Calculated properties

Within PBEsol ΔSCF on r²SCAN+rVV10 geometries, a surface Co atom (bonded to 9 Co, and to C and Al of the adsorbate; 0.1 Å above the adsorbate-free surface's top heavy atom) beside intact adsorbed AlMe2Cl on clean Co(0001) surface (surface coverage 1.19 nm⁻²) (remark: its lab check passed, but had no case like this; partly dissociated, with a bond stretched by over 18%; its calibration, in a metal, may not carry over; at best metastable, as a reacted form is lower; about the mean of a spin-split line) is found to have a Co 2p3/2 binding energy (referenced to the Fermi level, calibrated to one measured line) of 778.32 eV.
Within PBEsol ΔSCF on r²SCAN+rVV10 geometries, a Co atom (in C12H10Co2O6; bonded to 4 C and Co, and to O of the surface) of reacted dicobalt hexacarbonyl tert-butylacetylene (rearranged) on bare monoclinic ZrO2(-111) (coverage 0.75 per nm²) (remark: its lab check passed, but had no case like this; its calibration, in a metal, may not carry over; other products may be lower; less sure for a transition metal in a compound) is found to have a Co 2p3/2 core-level binding energy (CLBE, from the surface's pre-adsorption vacuum level, aligned to one measured peak) of 786.38 eV.
A Co atom (bonded to 4 C, and to 2 Ir of the surface) of intact adsorbed dicobalt hexacarbonyl tert-butylacetylene on clean Ir(111) surface (surface coverage 0.63 nm⁻²) was studied in RPBE ΔSCF on r²SCAN+rVV10 geometries (remark: its lab check passed, but had no case like this; partly dissociated, with a bond stretched by over 18%; its calibration, in a metal, may not carry over; at best metastable, as a reacted form is lower; less sure for a transition metal in a compound), where its Co 2p3/2 binding energy (referenced to the Fermi level, calibrated to one measured line) equals 778.89 eV.
A Co atom (in C5H5Co; bonded to 5 C, and to 3 Cu of the surface) of the adsorbed product of the step Co(C5H5)(CO)* → Co(C5H5)* + CO* (earlier: CoCp(CO)2 dissociates at its bond to CO) on clean Cu(111) surface (surface coverage 1.14 nm⁻²) was studied in r²SCAN ΔSCF on r²SCAN+rVV10 geometries (remark: its lab check passed, but had no case like this; may be in another magnetic state; its calibration, in a metal, may not carry over; the product may have lower forms; less sure for a transition metal in a compound), where its Co 2p3/2 binding energy (referenced to the Fermi level, calibrated to one measured line) equals 777.73 eV.